Computed values

We ran HSE06 on a Pt interstitial in trigonal LiNbO3 (remark: the guest may have taken a host atom's site) and found that its distance from the Pt atom to its nearest neighbour, O (charge +6) is 1.89 Å, its distance from the Pt atom to its nearest neighbour, O (charge +5) is 1.91 Å, its distance from the Pt atom to its nearest neighbour, O (charge +4) is 1.98 Å, its distance from the Pt atom to its nearest neighbour, O (charge +2) is 2.02 Å and its distance from the Pt atom to its nearest neighbour, O (charge 0) is 1.99 Å.